DFT results

Within r2SCAN meta-GGA, ordered Ca3In1.5Al0.5 [P21/m, No. 11] is found to have a ρ × λ (worst axis) of 96.5 ×10⁻¹⁶ Ω m². YWGe3 [P63/mmc] was studied in r2SCAN meta-GGA, where its ratio of absorption cross-section to particle volume for a small sphere suspended in water at wavelengths of 400 to 700 nm equals 8.2 μm²/μm³ and its ratio of absorption cross-section to particle volume for a small sphere suspended in water at wavelengths of 700 to 1350 nm equals 5.0 μm²/μm³. Within HSE06 hybrid DFT, Cu2AuSbS4 [I-42m] is found to have a calculated bandgap of 0.31 eV. the strontium gadolinium cobalt oxide Sr3GdCoO6 [R-3c, No. 167] was studied in HSE06 hybrid DFT, where its calculated bandgap equals 4.15 eV. the strontium platinum bismuth antimonide Sr2Pt4Bi3Sb [P-4m2, No. 115] was studied in r2SCAN+rVV10, where its imaginary part of the interband dielectric function at 3 eV equals 9.5 and its imaginary part of the interband dielectric function at 5 eV equals 8.0. Within r2SCAN meta-GGA, BaCaZn [I4mm] is found to have a dip position in the reflection spectrum of 670 nm and a reflectance at the dip of 61 %. Within r2SCAN+rVV10, the barium zirconium sulfide Ba6ZrS8 [Fm-3m, No. 225] is found to have a number of electrons in occupied 5p states per Ba atom of 6.0, a barium 5p band centre (filled states only, valence band top at zero) of -11.68 eV, a number of electrons in occupied 4d states per Zr atom of 2.5, a number of electrons in occupied 3p states per S atom of 5.3 and a sulfur 3p band centre (filled states only, valence band top at zero) of -1.10 eV. Within r2SCAN meta-GGA, YVFe4 intermetallic [F-43m, No. 216] is found to have an imaginary part of the interband dielectric function at 0.5 eV of 32, an imaginary part of the interband dielectric function at 0.75 eV of 38, an imaginary part of the interband dielectric function at 1 eV of 52, an imaginary part of the interband dielectric function at 1.25 eV of 40, an imaginary part of the interband dielectric function at 1.5 eV of 37 and an imaginary part of the interband dielectric function at 2 eV of 26. Within r2SCAN meta-GGA, ordered SrPt3Sb0.5As0.5 [Pmmn, No. 59] is found to have a density of electronic states at εF of 0.37 per eV per atom. Within r2SCAN meta-GGA, the iron gallium boride Fe6Ga2B [P-62m, No. 189] is found to have a compression modulus of 161 GPa. C18H12N4 [P-1, No. 2] was studied in r2SCAN+rVV10, where its splitting of the top two valence bands equals 0.93 eV. Mg8RhAg2 intermetallic [Immm, No. 71] was studied in r2SCAN meta-GGA, where its imaginary part of the interband dielectric function at 3 eV equals 9.7 and its imaginary part of the interband dielectric function at 5 eV equals 2.5. Within r2SCAN meta-GGA, HfZrNi intermetallic [Ima2, No. 46] is found to have an average partial charge on hafnium by Bader partitioning of 0.65 e, an average partial charge on zirconium by Bader partitioning of 0.87 e and an average partial charge on nickel by Bader partitioning of -1.51 e. Experimentally, Bi2Ti2O7 (Fd-3m) has a band gap of 2.9 eV (powder). Within r2SCAN meta-GGA, the bismuth titanium oxide Bi2Ti2O7 [Ima2, No. 46] is found to have a bandgap (r2SCAN, SOC not included) of 2.95 eV. Within r2SCAN+rVV10, the barium strontium mercury antimonide BaSrHgSb2 [Cmc21, No. 36] is found to have a shear elastic modulus of 20.3 GPa, a tensile modulus of 51.0 GPa, a Poisson ratio (ν) of 0.26, a theoretical density of 6.40 g/cc, an inverse volume compressibility of 32.8 GPa and a universal anisotropy factor AU of 0.95. Within r2SCAN+rVV10, Rb2VTe3 [P-1] is found to have an energy above the convex hull of 27 meV/atom, an atomization energy per atom of 3.22 eV per atom, a theoretical density of 4.20 g/cc and a ΔEf with SOC of -0.868 eV per atom. V12NiAl3 intermetallic [Pmmm, No. 47] was studied in r2SCAN meta-GGA, where its net magnetization equals 0.03 μ_B/atom. Y2CoGa8 intermetallic [P4/mmm, No. 123] was studied in r2SCAN meta-GGA, where its elastic stiffness C11 equals 166 GPa, its elastic stiffness C12 equals 44.4 GPa, its elastic stiffness C13 equals 47.1 GPa, its elastic stiffness C33 equals 163 GPa, its elastic stiffness C44 equals 46.8 GPa and its elastic stiffness C66 equals 47.8 GPa. the calcium iron nitride Ca2FeN2 [Pnma, No. 62] was studied in r2SCAN meta-GGA, where its maximum spin moment within an atomic sphere equals 2.70 μ_B and its total energy of the lowest non-AM ordering minus that of the lowest AM ordering equals -5.4 meV per magnetic atom. the cesium copper chloride Cs3CuCl5 [I422, No. 97] was studied in r2SCAN+U+rVV10, where its formation energy per atom equals -1.79 eV per atom. Within r2SCAN meta-GGA, the lanthanum zinc nitride La4Zn2N [C2/m, No. 12] is found to have a number of electrons in occupied 2p states per N atom of 3.9 and a N 2p-band center vs. EF (occupied states) of -3.02 eV. Ba2Mn(HPO4)2(H2PO4)2 [P21/c, No. 14] was studied in r2SCAN+U, where its number of electrons in occupied 5p states per Ba atom equals 6.0, its barium 5p band centre (filled states only, valence band top at zero) equals -11.37 eV, its number of electrons in occupied 3d states per Mn atom equals 5.1, its manganese 3d band centre (filled states only, valence band top at zero) equals -1.72 eV, its number of electrons in occupied 1s states per H atom equals 0.4 and its hydrogen 1s band centre (filled states only, valence band top at zero) equals -8.88 eV. Within r2SCAN meta-GGA, Pt4Ag7 [Cm] is found to have a Drude plasma frequency of 4.93 eV, a Fermi velocity vF (rms) of 6.44 ×10⁵ m/s, a resistivity–mean free path product (ρλ) of 14.0 ×10⁻¹⁶ Ω m², a min. plasma freq. of 3.81 eV, a maximum plasma energy ħω_p of 6.48 eV and a resistivity–mean free path product along the best axis of 8.06 ×10⁻¹⁶ Ω m². RbCdBe2F8 [C2/m] was studied in r2SCAN shifted to the HSE06 gap, where its calculated onset–gap separation (E_onset − E_gap) equals 0.06 eV, its direct absorption edge (α = 10 μm⁻¹) equals 2.97 eV, its α at 589 nm (direct transitions only) equals 0.00 per μm and its theoretical maximum power conversion efficiency of a 0.5 μm thick solar cell from direct absorption equals 5.7 %.